- tetragonal In2 K1 Rb1 Te4 (I422): r2SCAN+rVV10 me* (∥ ab) 0.34 mₑ, electron effective mass along [001] 0.27 mₑ
- monoclinic Ca1 O5 Te2 (P2₁/c): DFT-r2SCAN electron effective mass me* at 5° to [101] 0.69 mₑ, electron m* (∥ b) 0.89 mₑ, electron effective mass me* at 5° to [101̄] 2.3 mₑ
- AgCuI2 (Pmn21): r2SCAN+rVV10 electron m* (∥ b) 0.18 mₑ, electron effective mass along [001] 0.19 mₑ, a-axis electron effective mass 0.21 mₑ
- Ba2AgF8 (Immm): DFT-r2SCAN electron m* (∥ b) 1.7 mₑ
- SrAg2SeS (I4cm): r2SCAN+rVV10 me* (∥ ab) 0.25 mₑ, electron effective mass along [001] 0.24 mₑ
- K3CuS2 (R-3c): r2SCAN+rVV10 me* (∥ ab) 0.56 mₑ, electron effective mass along [001] 0.35 mₑ
- monoclinic Ge1 K1 S3 Y1 (P2₁/m): r2SCAN+rVV10 electron m* (∥ b) 0.18 mₑ, electron effective mass me* at 8° from a 4.0 mₑ, me* at 8° from the ab-plane normal 21 mₑ
- rhombohedral Br6 Hf1 In2 (R3̄): r2SCAN+rVV10 me* (∥ ab) 2.2 mₑ, electron effective mass along [001] 2.2 mₑ
- monoclinic Bi2 Cs2 Se6 U1 (C2/m): r2SCAN+rVV10 electron effective mass me* at 5° from a 23 mₑ, electron m* (∥ b) 34 mₑ
- BaTiO3 (C2/m): DFT-r2SCAN electron m* (∥ b) 2.2 mₑ, electron effective mass along [001] 2.9 mₑ, electron effective mass m* parallel to the reciprocal axis a* 10 mₑ; vs experiment: BaTiO3 (P4mm): electron mass 6.5 m_e (n-type); BaTiO3 (phase not stated): electron mass 10 m_e (smallest effective mass, slightly oxygen-deficient)
- trigonal Cr1 F6 In1 Pb1 (P3̄1c): r2SCAN+U me* (∥ ab) 1.7 mₑ, electron effective mass along [001] 0.95 mₑ
- monoclinic C₄H₅N₃S (P2₁/c): r2SCAN+rVV10 electron m* (∥ b) 6.6 mₑ, electron effective mass me* at 2° to [101̄] 16 mₑ, electron effective mass m* along a direction tilted 24° from the reciprocal axis a* 21 mₑ